Calculated properties

Within r2SCAN+rVV10, orthorhombic MgMn2Hg2Te5 (space group Imm2, no. 44) (remark: not the ground state) is found to have a magnetic moment per atom of 1.00 μB per atom.
Within LDA, orthorhombic CoRhFeGa (space group Pmmm, no. 47) is found to have a magnetic moment per atom of 1.05 μB per atom.
Within HSE12s, tetragonal Sc2CrAuC (space group P4/mmm, no. 123) (P = 4 GPa) is found to have a magnetic moment per atom of 0.55 μB per atom.
orthorhombic Sm2ZnAl (space group Cmmm, no. 65) was studied in r2SCAN, where its magnetic moment per atom equals 2.96 μB per atom.
Within PBE0, trigonal BaInFeF6 (space group P3m1, no. 156) is found to have a magnetic moment per atom of 0.56 μB per atom.
cubic In2MnHgF6 (space group Fm-3m, no. 225) was studied in r2SCAN, where its magnetic moment per atom equals 0.30 μB per atom.
CsCl-type MnPd was studied in TM (remark: not the ground state), where its magnetic moment per atom equals 2.21 μB per atom.
Within LDA, MnFe2In3 (space group Cmmm) is found to have a magnetic moment per atom of 0.00 μB per atom.